Simulation summary

## HfRuIrGa [F-43m]
PBEsol results
remark: without LO-TO splitting
highest-frequency Γ mode without LO–TO splitting: 207 cm-1